1. substitutional aluminum (Al_Ga) with additional fluorine near the a-Al₂O₃/a-InGaZnO₄ heterointerface, 0.4 Å into the amorphous InGaZnO4 from interface 1: HISS (remark: one site in one model; shallow levels aren't counted; includes a wider rearrangement of the stack; a charge that is stable in HSE06 wasn't tried in r2SCAN) equilibrium trap charge state with EF at Ev of a-InGaZnO₄ 2 e, stable charge state at the CBM of amorphous InGaZnO₄ -1 e
2. oxygen vacancy (V_O) close to the interface between amorphous SiO₂ and amorphous InGaZnO₄ (model 2), 1.8 Å into the amorphous SiO2 from interface 2: TASK (remark: one site in one model; shallow levels aren't counted) equilibrium trap charge state with EF at Ev of a-InGaZnO₄ 2 e, stable charge state at the CBM of amorphous InGaZnO₄ 0.00 e